We ran r²SCAN on Ca<sub>2</sub>Mn<sub>12</sub>P<sub>7</sub> (P-6) and found that its magnetisation μ<sub>0M</sub> is 0.080 T and its spin polarisation P(E<sub>F</sub>) is -3 %.
When Y<sub>2</sub>Sc<sub>3</sub> (I4/mmm) is calculated with r²SCAN, the Sc–Sc nearest-neighbor distance is 3.21 Å and the d<sub>NN</sub>(Y–Sc) is 3.44 Å.
We ran r2SCAN+rVV10 on GdPoAt (Pmmn) and found that its electron effective mass m* is 1.20 m_e.
When Ba<sub>2</sub>Rh<sub>2</sub>Ir<sub>3</sub>B<sub>4</sub> (Fmmm) is calculated with r²SCAN, the number of 5p electrons per barium atom in filled states is 5.9, the Ba 5p-band center vs. E<sub>F</sub> (occupied states) is -12.89 eV, the number of 4d electrons per rhodium atom in filled states is 8.3, the Rh 4d-band center vs. E<sub>F</sub> (occupied states) is -2.66 eV, the number of 5d electrons per iridium atom in filled states is 7.9 and the Ir 5d-band center vs. E<sub>F</sub> (occupied states) is -3.15 eV.
We ran r²SCAN on Hf<sub>2</sub>InSb<sub>3</sub> (P-4m2) and found that its number of 5d electrons per hafnium atom in filled states is 3.1, its Hf 5d-band center vs. E<sub>F</sub> (occupied states) is -2.18 eV, its number of 5s electrons per indium atom in filled states is 1.1, its In 5s-band center vs. E<sub>F</sub> (occupied states) is -6.06 eV, its number of 5p electrons per indium atom in filled states is 2.2 and its number of 5s electrons per antimony atom in filled states is 1.5.
When LaCuGa<sub>2</sub> (Cmmm) is calculated with r²SCAN, the bulk modulus B<sub>0</sub> is 83 GPa.
When C<sub>4</sub>H<sub>8</sub>N<sub>3</sub>O<sub>3</sub>P (P2<sub>1</sub>) is calculated with r2SCAN+rVV10, the energy offset between the first and second valence bands is 0.00 eV.
We ran r²SCAN on CoPt<sub>2</sub> (Immm) and found that its theoretical E<sub>g</sub>^SOC is 0.00 eV.
When Sc<sub>6</sub>Ru<sub>5</sub>Pt (Immm) is calculated with r²SCAN, the σ<sub>abs</sub>/V for a small spherical nanoparticle in water at λ = 400–700 nm is 15 μm²/μm³ and the σ<sub>abs</sub>/V for a small spherical nanoparticle in water at λ = 700–1350 nm is 9.3 μm²/μm³.
We ran r²SCAN on tetragonal Nb<sub>5</sub>Ge<sub>3</sub> and found that its imaginary part of the interband dielectric function at 3 eV is 16 and its imaginary part of the interband dielectric function at 5 eV is 12.
When GaSnF5 (C2/c) is calculated with r²SCAN, the hole effective mass at 2° from the c axis is 1.7 m_e and the effective hole mass parallel to b is 27 m_e.
When BiF5 (C2/c) is calculated with r2SCAN+rVV10, the electron density-of-states effective mass is 0.93 m_e, the N<sub>c</sub> at 300 K is 2.3e+19 per cm³, the energy offset of the second conduction band from the first is 1.28 eV, the hole effective mass m<sub>h</sub>* is 21 m_e, the hole density-of-states effective mass is 26 m_e and the N<sub>V</sub> (300 K) is 3.3e+21 per cm³.